Compound, Symmetry, System, Method, Result
Be2 Hg1 Se4 Zn1, I4̄, -, PET-OMat-S (machine-learned potential), G_Hill 31.14 GPa; isotropic Young's modulus in the Voigt–Reuss–Hill (VRH) scheme 79.60 GPa; elastic stiffness constant C11 91.79 GPa; elastic stiffness constant C12 47.18 GPa; elastic stiffness constant C13 45.41 GPa; elastic stiffness constant C33 80.22 GPa
Br1 Lu1 Mo1 O4, P1̄, +1.6% axial strain along [001] at fixed cross-section, HSE06 hybrid DFT, nearest-neighbor distance averaged over all atoms 1.981 angstrom; min. O–1NN distance 1.739 angstrom; longest O–neighbour distance in the first coordination sphere 1.813 angstrom